DFT results

optB86b-vdW gives a parallel bilayer of MoS2 in AbA BcB stacking (at +2% biaxial strain, sites lettered from the bottom, anions in capitals) (remark: not checked against measurements; sensitive to the choice of valence shells) a vdW gap d$_{vdW}$ (atomic plane to atomic plane) of 3.006 Å.
r2SCAN predicts that the hop of a host Zr atom into an adjacent Zr vacancy in orthorhombic ZrAl (#63) (d = 4.27 Å, Δ(x, y, z) = (0, 0, 1) in fractional coordinates) (remark: not checked against measurements; may depend on the cell's size) has a forward hop barrier of 4.27 eV.